DFT results

ωB97X-D3(BJ) predicts that the Al(CH3)3 + PH3 → Al(CH3)2(PH2) + CH4 TS (protolysis, gas phase) (singlet pathway) has a magnitude of the imaginary frequency of 1278 cm-1, a Al-H distance (additional bond between the two reactants) of 1.72 Å, a Al-H Mayer bond order (additional bond between the two reactants) of 0.23 and a total Hirshfeld charge on the first reactant's atoms of 0.00 e. ωB97X-D3(BJ) predicts that the transition state of the gas-phase protolysis Ru(dmpd)2 + CH3OH → Ru(CH3O)(dmpd) + Hdmpd (singlet path; Hdmpd: 2,4-dimethyl-1,3-pentadiene, dmpd: 2,4-dimethylpentadienyl) has a magnitude of the imaginary frequency of 1199 cm-1 and a total Hirshfeld charge on the first reactant's atoms of 0.09 e. ωB97X-D3(BJ) predicts that TS(MoO2Cl2 + HCOOH → MoO(HCOO)(OH)Cl2, gas-phase addition) (singlet pathway) has a magnitude of the imaginary frequency of 64 cm-1 and a total Hirshfeld charge on the first reactant's atoms of 0.07 e. ωB97X-D3(BJ) predicts that TS(OsO4 + GeH4 → OsO2(GeH3O)(OH), gas-phase addition) (singlet pathway) has a magnitude of the imaginary frequency of 894 cm-1, a Os-Ge distance (additional bond between the two reactants) of 3.62 Å, a Os-Ge Mayer bond order (additional bond between the two reactants) of 0.14 and a total Hirshfeld charge on the first reactant's atoms of -0.09 e.